| crystal | space group | case | functional | remark | ΔE_sub [eV] |
|---|---|---|---|---|---|
| monoclinic ICl (iodine chloride) | Cm | Br on the Cl site (2-fold site), on 1 of 16 sublattice sites | rVV10 | doubtful: it relaxed to a cell whose proportions differ from the given one's by over 8% | 0.05 |
| tetragonal Cu2ZnSnS4 (copper zinc tin sulfide) | I-42m | Be on the Sn site, on 1 of 4 sublattice sites | r2SCAN+rVV10 | - | -0.50 |
| triclinic Ta7VC8 | P-1 | Si on the C site (site 4 of 4), on 1 of 16 sublattice sites | r2SCAN+SOC | doubtful: it includes the strain energy of another functional's geometry | 2.86 |
| ScHf2Zr4Ti | P4/mmm | Mg substituting for Ti, 1 in 4 | MACE-MPA-0 (machine-learned potential) | - | -0.18 |
| orthorhombic La5Ru2Ga | Fmmm | Y on the La site (site 1 of 3), on 1 of 20 sublattice sites | DFT-HSE06 | - | -0.14 |
| tetragonal La3In4Ge | I4/mcm | Tl on the In site, on 1 of 16 sublattice sites | DFT-PBEsol | - | 0.16 |
| cubic V2MoMn | Fm-3m | Zn on the Mn site, on 1 of 8 sublattice sites | TM | doubtful: it includes the strain energy of another functional's geometry | 0.87 |
| orthorhombic Y7Au2Te2 | Imm2 | Al on the Au site, on 1 of 6 sublattice sites | BLYP | doubtful: it includes the strain energy of another functional's geometry | 1.06 |